DFT results

PBE0@PBE run on Al₃Se₂S, free-standing 2D crystal finished: calculated electronic band gap = 3.43 eV
HSE06@PBE run on wurtzite-derived zinc silicon nitride(100) surface, 5.2 Å thick film finished: calculated electronic band gap = 3.62 eV
r2SCAN run on Sn₂GeSSe₅ (space group Cm, monoclinic) finished: calculated electronic band gap = 0.63 eV
HSE06 run on InAlGa₂O₆ (space group R3, rhombohedral) finished: calculated electronic band gap = 4.40 eV